Computed values

- a-Sn11.1Ge10In7.9Ga6.8O64.2: r²SCAN+rVV10 (remark: a learned potential made the glass) material density 5.770 g/cm³, Young modulus 99.4 GPa, average cation coordination number 5.19, mean bond length ⟨d⟩ 1.992 angstrom, ΔEf -1.78 eV/atom
- amorphous Ge26Te38S18Se18: r²SCAN+rVV10 (remark: a learned potential made the glass) material density 4.568 g/cm³, Young modulus 19.6 GPa, average CN 2.55, mean bond length ⟨d⟩ 2.486 angstrom, ΔEf -0.0965 eV/atom